Calculated properties

We ran r2SCAN meta-GGA on AsCCr3 (Cmcm, no. 63) and found that its volume is 12.6 Å³/atom.
We ran r2SCAN meta-GGA on Fe5Li4MoO10 (P1, no. 1) and found that its volume is 9.2 Å³/atom.
We ran rev-vdW-DF2 on NbI2Cl2 (Immm) and found that its volume is 29.9 Å³/atom.
When U2AsP (P2/m) is calculated with r2SCAN meta-GGA, the volume is 24.5 Å³/atom.
When Ba2MgMoO6 (Fm-3m) is calculated with r²SCAN+rVV10, the volume is 13.1 Å³/atom.
We ran r2SCAN meta-GGA on CoF6Gd (R-3, no. 148) and found that its volume is 13.7 Å³/atom.
When TiAl (Pmma) is calculated with r2SCAN meta-GGA, the volume is 16.2 Å³/atom.
We ran r²SCANh on Ba2InKO4 (I-42m, no. 121) and found that its volume is 18.0 Å³/atom.